Calculated properties

r²SCAN on PBEsol geometries predicts that Sc on Cu's site at the 1/2⟨110⟩ 60° dislocation in Cu (space group Fm-3m) (Burgers vector 1/2⟨110⟩, line along ⟨110⟩, glide plane (111), one defect per 7.6 Å of line) (remark: this method missed its lab check) has a dislocation binding energy E$_{b}$ (E$_{b}$ > 0 means attraction) of 0.49 eV.

r²SCAN+rVV10 predicts that one NH3 molecule in Si$_{52}$N$_{56}$H$_{16}$ supercell representing Si-rich amorphous SiN:H with 13 at% H (remark: not checked against measurements; the glass is a bond-switching model; for the intact gas, which may also react with the glass; in some cells the gas only turns or shifts at the saddle, or a lower path may be missing, or the gas reacts beyond the saddle, or one of the path's saddles is unconfirmed, so the barrier may be too low) has a median activation energy of permeability for 5 model cells (peak of the lowest-barrier path across the glass, gas-phase reference) of 3.23 eV, an E$_{top}$ − E$_{gas}$ for permeation, ZPE included (highest point of the easiest path through the glass above the free-gas level, 5-cell median) of 3.37 eV, an overall diffusion barrier along the optimal minimum-energy path (MEP) through the glass, referenced to the lowest-energy site (5-cell median) of 3.80 eV and a median ZPE-corrected diffusion barrier over 5 cells, from the most stable site to the highest point of the easiest path through the amorphous network of 3.87 eV.

r2SCAN meta-GGA gives an O atom (bonded to 1 In, 1 Ga and 2 Zn at 1.87 to 2.34 Å) in amorphous In-Ga-Zn oxide (In:Ga:Zn = 2:1:3) (defect-free, quenched sample 7) (remark: such values missed their lab check; a learned potential made the glass) a nuclear quadrupole coupling constant C_Q of ¹⁷O of -1.40 MHz and a quadrupolar asymmetry parameter η$_{Q}$ of 0.52.

r²SCAN+rVV10 gives the band of the symmetric Mo-O stretch of O bonded to Hf and Mo (one mode per cell) at the reacting site after the step O-H* + O-MoO2Cl* → (O)2MoO2* + HCl (earlier: MoO2Cl2 binds at O-H and loses Cl as HCl) on hydroxylated m-HfO$_{2}$(-111) surface (OH coverage: 2.3 nm⁻² terminal, 2.3 nm⁻² bridging) (simulation cell of 1.3 nm²) (remark: other bonds also changed, which the equation doesn't show; the product may have lower forms) an average length of the stretching bonds of 1.817 angstrom and a Cartesian force constant of the bonded pair projected onto the bond axis of 26.5 eV/Å².

HSE06 on r²SCAN+rVV10 geometries gives gadolinium-doped wurtzite GaN (33.3% of cation sites) ((0001) film, -3% biaxial strain, one Ga$_{32}$Gd$_{16}$N$_{48}$ SQS, lowest-barrier unconstrained switching path found, 48 f.u.) (remark: not checked against measurements) a barrier height for polarization switching of 30.6 meV per formula unit.

DFT-LDA gives an α-In$_{2}$Se$_{3}$-type monolayer of Al$_{2}$SeTe$_{2}$ (Se-Al-Te-Al-Te from the bottom) (polar form: fourfold metal down, structure: reversed, fourfold metal up, lattice of the polar form) (remark: not checked against measurements) an E$_{v}$ vs. top-surface vacuum level of -4.342 eV and an E$_{CBM}$ w.r.t. the vacuum above the top surface of -3.467 eV.

rev-vdW-DF2 predicts that the band of the bend of SiH bonded to three Si (2 modes per cell) at the reacting site after the step SiH2Cl2(g) → SiHCl2* + H* (at an adatom and the nearest rest atom (bare Si and bare Si)) on clean Si(111)(2×2) with adatoms (simulation cell of 1.5 nm²) (remark: the product may have lower forms) has an ω$_{harm}$ (intensity-weighted mean) of 602 cm⁻¹.

PW6B95-D3(BJ)//ωB97X-D3(BJ) gives the vapor-phase conversion of TiHBr$_{3}$ and SiH$_{4}$ into TiH$_{2}$Br$_{2}$ and SiH$_{3}$Br by exchange of ligands (remark: not checked against measurements; the saddle lies below the separated products) a H(TS) − H(separated reactants) at 298 K on the singlet (S = 0) surface of 86.2 kJ mol⁻¹.

r²SCAN+rVV10 gives one Se atom on free-standing graphene with a Stone-Wales defect (where it lands) (remark: bonds of the sheet break open; new bonds form within the sheet; the atom heals the defect) a d$_{⊥}$ from the sheet midplane of 3.08 angstrom, a QTAIM charge of Se of -0.06 e, a site-projected magnetic moment of Se inside its PAW sphere of 1.07 Bohr magnetons, a distance from the guest Se to the nearest C atom in the sheet of 3.15 angstrom, a maximal single-atom displacement in the host sheet of 0.97 angstrom and a total magnetic moment μ$_{tot}$ (spin contribution) of 2 Bohr magnetons.

LAK on r²SCAN geometries predicts that an O atom (bonded to 3 Ga; to 4 Ga without the defect; 2.51 Å from the defect) at interstitial H (charge -1; as a hydroxyl; nearest metals Ga at 2.4 Å, Ga at 2.5 Å, Ga at 2.7 Å, Ga at 2.9 Å and Ga at 3.2 Å) in am-Ga$_{2}$O$_{3}$ (remark: such values missed their lab check; a learned potential made the glass; metals trap two of the electrons; includes a lasting rearrangement of the glass) has a nuclear quadrupole coupling constant C_Q of ¹⁷O of 5.28 MHz.

r2SCAN meta-GGA gives Nb diffusion via vacancies in tungsten silicide (WSi$_{2}$) (space group No. 139) (substitutional on the W site, paired with V_W) (remark: not checked against measurements; a structure wasn't relaxed in its final electronic state; an upper bound; activation energies built on it missed their lab check) a migration barrier within the (001) plane of 7.09 eV, an E$_{m}$ (3D), upper bound of 9.86 eV and a peak energy of the highest impurity–vacancy exchange step, measured from the most strongly bound impurity–vacancy pair of 6.42 eV.

optB86b-vdW gives AbbA BaaB stacking of GaSe-type Ga$_{2}$SeTe (Se-Ga-Ga-Te from the bottom) on GaSe-type Ga$_{2}$SeTe (Te-Ga-Ga-Se from the bottom) (site order: bottom to top, uppercase = anion) (remark: not checked against measurements; sensitive to the choice of valence shells) a d$_{int}$ (distance between the layers' facing atomic planes) of 3.197 angstrom.

HSE06 on r²SCAN geometries gives an O atom (bonded to 2 In and 2 Zn; 3.03 Å from the defect) at an O vacancy (charge +2; the missing O was bonded to 3 In; nearest metals In at 2.1 Å, In at 2.5 Å, In at 2.8 Å, Zn at 3.0 Å and Zn at 3.3 Å) in amorphous In-Zn oxide (In:Zn = 2:1) (remark: such values missed their lab check; a learned potential made the glass; includes a lasting rearrangement of the glass) a nuclear quadrupole coupling constant C_Q of ¹⁷O of 3.63 MHz.

RPBE//r²SCAN+rVV10 predicts that the etch step (*N)3Si(NH2) + HF(g) → (*N)2SiF(NH2) + *NH (HF breaking the Si-N back bond) on amorphous Si$_{3}$N$_{4}$ functionalized with NH$_{2}$ (4.3/nm²) and NH (4.3/nm²) (initial d(Si-N) = 1.73, 1.73, 1.79, 1.79 Å at the reacting Si, 1.79 Å bond broken, cell area 1.16 nm²) (remark: not checked against measurements; one patch of a glass that a learned potential made; one site of one small amorphous model; the surface is metastable, as it has a lower form) has an adsorption energy of the pre-reaction complex (negative if exothermic) of -0.64 eV.

DD-PBE0 on HSE06 geometries gives Tc on Zr's site in monoclinic ZrO2 (space group P21/c) (charge -1, spin 1, about C1 symmetry, nucleus: O with 1 Tc at 2.00 Å and 2 Zr at 2.06 to 2.10 Å, 2.0 Å from the atom with the most spin) an isotropic part of the ¹⁷O hyperfine tensor of -1.20 MHz, an anisotropic part b of the ¹⁷O hyperfine interaction (A∥ = a$_{iso}$ + 2b) of -3.22 MHz, a ¹⁷O quadrupole coupling constant of -2.33 MHz and a N↑ − N↓ in the atom's Voronoi cell of 0.069 electrons.

ωB97M-V/SMD//B3LYP-D4 predicts that the aqueous cleavage of the Nb-N bond of NbO(OH)2-NHNbO(OH)2 (a cluster model of the oxidised surface of a nitride of Nb) by HF with H3O⁺ (3 further explicit waters, etchant at 1 mol/L, its parts already together, a path on which the metal first binds the new group) (remark: this method missed its lab check; the metal has fewer neighbors than in many solids, so may react far more easily than its film; the metal may hold too few waters; ωB97M-V's barriers on metals are below measured ones; forms with a further bridge, which can be much lower, were left out) has a Gibbs free energy barrier at 25 °C (largest rise from the reactants or any preceding minimum) of 29.1 kJ mol⁻¹ and a base-10 logarithm of the per-bond Eyring rate in s⁻¹ at 25 °C and a pre-associated etchant concentration of 1 mol L⁻¹ of 7.7.

r2SCAN meta-GGA gives a Ga atom (bonded to 4 O; 3.88 Å from the defect) at an O vacancy holding two H (charge 0; as two H on metals; the missing O was bonded to 3 In and 1 Ga; nearest metals Ga at 1.9 Å, In at 2.3 Å, In at 2.4 Å, In at 2.8 Å and Zn at 3.3 Å) in low-density amorphous structure of InGaZnO$_{4}$ at 5.53 grams per cubic centimetre (remark: such values missed their lab check; a learned potential made the glass; includes a lasting rearrangement of the glass) a ⁷¹Ga quadrupolar coupling constant C_Q of 21.0 MHz and a quadrupolar asymmetry parameter η$_{Q}$ of 0.75.

rev-vdW-DF2 predicts that Al(C$_{2}$H$_{5}$)$_{3}$I* → Al(C$_{2}$H$_{5}$)$_{2}$I* + C$_{2}$H$_{5}$* on aluminum-terminated D0₂₃-phase ZrAl$_{3}$(110) (remark: an earlier saddle may be higher; a reactant or product has no intact minimum) has an Al-C bond length in the transition state (breaking bond) of 3.18 angstrom, a ν$_{imag}$ of the transition state (magnitude, slab frozen) of 30 cm⁻¹, a transition-state net Bader charge of the adsorbate of -0.82 e and a ZPE(TS) − ZPE(reactant state) of 0.02 eV.

ωB97M-V//ωB97X-D3(BJ) gives the gas-phase dissociative electron attachment e⁻ + GaH2(hmds) → GaH(hmds)⁻ + H (hmds: bis(trimethylsilyl)amido) (remark: not checked against measurements) a thermodynamic energy threshold E$_{thr}$ at 0 K of 1.64 eV.

RPBE on r²SCAN geometries gives diffusion of interstitial Ir in tungsten monocarbide (WC) (space group No. 187) (remark: not checked against measurements) a migration barrier within the (001) plane of 0.80 eV, an E$_{m}$ (3D), upper bound of 3.52 eV and a solution energy at the highest saddle point, relative to bulk Ir of 12.02 eV.

HSE06 on r²SCAN geometries predicts that an O atom (bonded to 1 In, 1 Ga and 1 Zn; 2.78 Å from the defect) at an O vacancy with one H 3.4 Å away (charge -1; as H on metal; the missing O was bonded to 1 Ga and 3 Zn; the metals nearest to the vacant site are Zn at 1.5 Å, Ga at 1.6 Å, Zn at 2.8 Å, Zn at 3.3 Å and Zn at 3.4 Å) in amorphous InGaZnO_x (In/Ga/Zn molar ratio 1/1/2) (remark: such values missed their lab check; a learned potential made the glass; metals trap two of the electrons, and in HSE06 such forms are almost never as stable as charge +1) has a nuclear quadrupole coupling constant C_Q of ¹⁷O of 4.57 MHz.

PBEsol on r²SCAN+rVV10 geometries gives a shorted capacitor of polar (Pca21) HfO2 (001) between N-ended TiN(111) electrodes (8 cation planes thick, rock-salt TiN strained to fit the film, abrupt single-domain model, polarization counted from cubic fluorite) (remark: the same calculation in HSE06 missed its lab check; an electrode reconstructed) an E$_{C}$ − E$_{F}$ at the interface that the polarisation points away from of 2.61 eV, an n-type SBH (polarization into the interface) of 4.38 eV, a hole barrier Φ$_{h}$ at the interface with negative bound polarization charge of 1.88 eV and a hole SBH at the interface on the head side of the polarization vector of 0.11 eV.

r²SCAN+rVV10 predicts that the reaction Ge-Ge + HF → Ge-F + H-Ge of one molecule with one Ge-Ge bond in amorphous GeSe (at one 2.62 Å bond picked for a low transition state, with the attacked Ge bonded to 2 Se and 2 Ge, and the leaving Ge to 1 Se and 2 Ge at angles of 81° and 101° to the bond, in the product) (remark: a learned potential made the glass; other bonds change too) has a Bader charge on Ge at the site of attack of 0.76 e, a Bader charge on the leaving Ge atom of 0.60 e, a net Bader charge on the reacting molecule's F of -0.79 e and a Bader effective charge of the H atom that undergoes transfer of -0.23 e.

harmonic transition-state theory on optB88-vdW//rev-vdW-DF2 gives SiI$_{3}$OCH$_{3}$* dissociation into SiI$_{2}$OCH$_{3}$* and I* on Si-terminated NbSi$_{2}$(10-12) with 11.7 preadsorbed O atoms per nm² (A = 1.53 nm²) (remark: the same calculation in rev-vdW-DF2 missed its lab check on clean surfaces' barriers; the surface itself rearranges; the layer rearranges into a lower form than its reference; the layer rearranges into a higher form than its reference, and a lower one may exist; the layer has a lower arrangement that the search missed; may include a further rebuilding of the surface) a log10 of the reverse reaction rate per site in s⁻¹ at unit coverages and 300 °C of -2.3.